[HSE06 on r²SCAN geometries] amorphous InGaZnO_x (In/Ga/Zn molar ratio 2/1/2), O atom (bonded to 2 In and 2 Zn; 3.78 Å from the defect) at an O vacancy (charge +2; the missing O was bonded to 3 In; nearest metals In at 2.5 Å, In at 2.5 Å, In at 2.5 Å, In at 3.3 Å and Zn at 3.4 Å) (remark: such values missed their lab check; a learned potential made the glass; includes a lasting rearrangement of the glass): ¹⁷O C_Q = 4.31 MHz
[HSE06 on r²SCAN geometries] non-crystalline In-Ga oxide of metal composition In:Ga = 1:1, O atom (bonded to 2 In and 1 Ga; to 3 In and 1 Ga without the defect; 2.12 Å from the defect) at an O vacancy (charge +2; the missing O was bonded to 2 In and 1 Ga; nearest metals In at 2.1 Å, In at 2.7 Å, Ga at 3.0 Å, Ga at 3.1 Å and Ga at 3.2 Å) (remark: such values missed their lab check; a learned potential made the glass; includes a lasting rearrangement of the glass): ¹⁷O C_Q = 4.98 MHz
[LAK on r²SCAN geometries] non-crystalline Ga-Zn oxide of metal composition Ga:Zn = 1:2, O atom (bonded to 2 Ga and 1 Zn; 3.84 Å from the defect) at interstitial H (charge -1; as H on metal; nearest metals Zn at 1.6 Å, Zn at 1.8 Å, Zn at 2.8 Å, Zn at 3.2 Å and Ga at 3.3 Å) (remark: such values missed their lab check; a learned potential made the glass; usually not the lowest form at this charge; includes a lasting rearrangement of the glass): ¹⁷O C_Q = 5.76 MHz
[r²SCAN] amorphous InGaZnO_x (In/Ga/Zn molar ratio 1/3/2), O atom (bonded to 2 Ga and 2 Zn at 1.90 to 2.03 Å), no defects, quench #7 (remark: such values missed their lab check; a learned potential made the glass): ¹⁷O C_Q = -2.02 MHz, EFG asymmetry parameter η = 0.29
[HSE06 on r²SCAN geometries] amorphous InGaZnO_x (In/Ga/Zn molar ratio 4/2/3), O atom (bonded to 2 In, 1 Ga and 1 Zn at 1.85 to 2.25 Å), no defects, quench #5 (remark: such values missed their lab check; a learned potential made the glass): ¹⁷O C_Q = -2.12 MHz
[HSE06 on r²SCAN geometries] amorphous InGaZnO_x (In/Ga/Zn molar ratio 5/1/6), O atom (bonded to 1 In, 1 Ga and 2 Zn; 2.87 Å from the defect) at interstitial H (charge -1; as H on metal; nearest metals Zn at 1.6 Å, In at 2.0 Å, Zn at 3.0 Å, Ga at 3.1 Å and Zn at 3.2 Å) (remark: such values missed their lab check; a learned potential made the glass; usually not the lowest form at this charge): ¹⁷O C_Q = 2.95 MHz
[r²SCAN] amorphous InGaZnO_x (In/Ga/Zn molar ratio 1/1/2), O atom (bonded to 2 In and 1 Ga at 1.89 to 2.11 Å), no defects, quench #3 (remark: such values missed their lab check; a learned potential made the glass): ¹⁷O C_Q = 5.53 MHz, EFG asymmetry parameter η = 0.49
[r²SCAN with semicore states] amorphous InGaZnO4 of low density (5.24 g/cm³), O atom (bonded to 1 In and 2 Ga at 1.81 to 2.23 Å), defect-free, quenched sample 3 (remark: such values missed their lab check; a learned potential made the glass): ¹⁷O C_Q = 5.23 MHz
[r²SCAN] amorphous In-Ga-Zn oxide (In:Ga:Zn = 2:1:3), O atom (bonded to 2 In and 2 Zn; 2.98 Å from the defect) at an O vacancy (charge +2; the missing O was bonded to 2 In, 1 Ga and 1 Zn; nearest metals In at 2.4 Å, In at 2.5 Å, Zn at 2.6 Å, Ga at 2.8 Å and Zn at 2.9 Å) (remark: such values missed their lab check; a learned potential made the glass): ¹⁷O C_Q = -3.06 MHz, EFG asymmetry parameter η = 0.88
[r²SCAN] non-crystalline In-Ga oxide of metal composition In:Ga = 1:2, O atom (bonded to 1 In and 2 Ga; to 1 In and 3 Ga without the defect; 2.09 Å from the defect) at an O vacancy (charge +2; the missing O was bonded to 1 In and 2 Ga; nearest metals Ga at 2.1 Å, In at 2.1 Å, Ga at 2.2 Å, Ga at 2.6 Å and Ga at 3.4 Å) (remark: such values missed their lab check; a learned potential made the glass; includes a lasting rearrangement of the glass): ¹⁷O C_Q = 5.73 MHz, EFG asymmetry parameter η = 0.40
[r²SCAN] amorphous InGaZnO_x (In/Ga/Zn molar ratio 1/1/4), O atom (bonded to 1 In, 1 Ga and 1 Zn; to 2 In, 1 Ga and 1 Zn without the defect; 3.04 Å from the defect) at an O vacancy holding two H (charge 0; as two H on metals; the missing O was bonded to 1 Ga and 2 Zn; nearest metals Zn at 1.8 Å, Zn at 1.9 Å, Ga at 2.4 Å, Zn at 3.3 Å and Ga at 3.3 Å) (remark: such values missed their lab check; a learned potential made the glass): ¹⁷O C_Q = 4.29 MHz, EFG asymmetry parameter η = 0.18
[r²SCAN with semicore states] amorphous InGaZnO_x (In/Ga/Zn molar ratio 2/2/1), O atom (bonded to 2 In and 1 Zn at 1.93 to 2.08 Å), no defects, quench #2 (remark: such values missed their lab check; a learned potential made the glass): ¹⁷O C_Q = 6.16 MHz
[r²SCAN] amorphous In2O3, O atom (bonded to 3 In; to 4 In without the defect; 2.58 Å from the defect) at an O vacancy holding one H (charge +1; as H on metal; the missing O was bonded to 4 In; nearest metals In at 1.8 Å, In at 2.6 Å, In at 2.6 Å, In at 3.6 Å and In at 3.6 Å) (remark: such values missed their lab check; a learned potential made the glass; includes a lasting rearrangement of the glass; the sign means little, as η is near 1): ¹⁷O C_Q = -3.69 MHz, EFG asymmetry parameter η = 0.95
[r²SCAN with semicore states] amorphous In-Ga-Zn oxide (In:Ga:Zn = 2:1:1), O atom (bonded to 3 In and 1 Ga at 1.92 to 2.32 Å), defect-free, quenched sample 2 (remark: such values missed their lab check; a learned potential made the glass): ¹⁷O C_Q = -2.33 MHz
[r²SCAN] amorphous Ga2O3, O atom (bonded to 3 Ga; 3.02 Å from the defect) at an O vacancy holding one H (charge -1; as H on metal; the missing O was bonded to 3 Ga; nearest metals Ga at 1.7 Å, Ga at 1.9 Å, Ga at 2.3 Å, Ga at 3.4 Å and Ga at 3.6 Å) (remark: such values missed their lab check; a learned potential made the glass; metals trap two of the electrons, and in HSE06 such forms are almost never as stable as charge +1): ¹⁷O C_Q = 6.22 MHz, EFG asymmetry parameter η = 0.18
[r²SCAN] amorphous InGaZnO_x (In/Ga/Zn molar ratio 3/2/1), O atom (bonded to 2 In and 1 Ga at 1.84 to 2.12 Å), no defects, quench #1 (remark: such values missed their lab check; a learned potential made the glass): ¹⁷O C_Q = 5.26 MHz, EFG asymmetry parameter η = 0.25
[HSE06 on r²SCAN geometries] non-crystalline In-Zn oxide of metal composition In:Zn = 1:1, O atom (bonded to 2 In and 2 Zn; to 2 In and 1 Zn without the defect; 2.11 Å from the defect) at an O vacancy holding one H (charge -1; as H on metal; the missing O was bonded to 2 In and 1 Zn; nearest metals In at 1.9 Å, Zn at 2.1 Å, In at 2.2 Å, In at 3.2 Å and Zn at 3.6 Å) (remark: such values missed their lab check; a learned potential made the glass; the structure isn't a minimum in HSE06; it may ionize in a larger cell; metals trap two of the electrons, and in HSE06 such forms are almost never as stable as charge +1): ¹⁷O C_Q = -1.94 MHz
[HSE06 on r²SCAN geometries] amorphous InGaZnO_x (In/Ga/Zn molar ratio 4/1/1), O atom (bonded to 3 In and 1 Zn; 3.62 Å from the defect) at an O vacancy holding two H (charge +2; as one H on metal and a hydroxyl; the missing O was bonded to 3 In and 1 Zn; nearest metals Zn at 1.9 Å, In at 2.1 Å, In at 2.2 Å, In at 2.4 Å and In at 3.6 Å) (remark: such values missed their lab check; a learned potential made the glass): ¹⁷O C_Q = -2.87 MHz
[HSE06 on r²SCAN geometries] non-crystalline In-Zn oxide of metal composition In:Zn = 1:3, O atom (bonded to 1 In and 4 Zn; 3.29 Å from the defect) at an O vacancy holding one H (charge +1; as H on metal; the missing O was bonded to 1 In and 3 Zn; nearest metals Zn at 1.9 Å, In at 2.1 Å, Zn at 2.3 Å, Zn at 2.8 Å and Zn at 3.2 Å) (remark: such values missed their lab check; a learned potential made the glass): ¹⁷O C_Q = 1.97 MHz
[LAK on r²SCAN geometries] amorphous InGaZnO_x (In/Ga/Zn molar ratio 1/3/6), O atom (bonded to 1 Ga and 3 Zn; 3.58 Å from the defect) at an O vacancy (charge +2; the missing O was bonded to 1 In and 2 Zn; nearest metals In at 2.3 Å, Zn at 2.6 Å, Zn at 2.9 Å, Zn at 2.9 Å and Zn at 3.1 Å) (remark: such values missed their lab check; a learned potential made the glass): ¹⁷O C_Q = -2.23 MHz
[r²SCAN with semicore states] non-crystalline In-Ga oxide of metal composition In:Ga = 3:1, O atom (bonded to 2 In and 1 Ga at 1.78 to 2.14 Å), no defects, quench #3 (remark: such values missed their lab check; a learned potential made the glass): ¹⁷O C_Q = 4.58 MHz
[HSE06 on r²SCAN geometries] amorphous InGaZnO_x (In/Ga/Zn molar ratio 10/1/1), O atom (bonded to 4 In at 2.15 to 2.20 Å), no defects, quench #4 (remark: such values missed their lab check; a learned potential made the glass): ¹⁷O C_Q = 1.58 MHz
[r²SCAN with semicore states] non-crystalline In-Ga oxide of metal composition In:Ga = 2:1, O atom (bonded to 3 In and 1 Ga at 1.94 to 2.24 Å), no defects, quench #2 (remark: such values missed their lab check; a learned potential made the glass): ¹⁷O C_Q = 2.40 MHz
[HSE06 on r²SCAN geometries] amorphous In-Zn oxide (In:Zn = 1:2), O atom (neighbours Zn at 2.02 Å (which has 5 O), Zn at 2.13 Å (5 O), In at 2.17 Å (5 O), In at 2.19 Å (5 O); 2.45 Å from the defect) at an O vacancy (charge 0; the missing O was bonded to 2 In and 3 Zn; nearest metals Zn at 2.0 Å, In at 2.0 Å, Zn at 2.1 Å, In at 2.2 Å and Zn at 2.5 Å) (remark: such values missed their lab check; a learned potential made the glass; it may ionize in a larger cell; the sign means little, as η is near 1): ¹⁷O C_Q = -1.62 MHz, EFG asymmetry parameter η = 0.96